Calculated properties

compound; case; method; remark; average Bader charge per Cl atom in the interlayer [e]; shortest Cl–Si interatomic distance [Å]; shortest Cl–W interatomic distance [Å]
WSi₂(110)/Cl/WSi₂(110) contact (C11b leads, 7.1 Cl atoms/nm²); stack order bottom → top, close-packed rows ∥; r2SCAN; an idealized interface; -0.68; 2.31; 2.52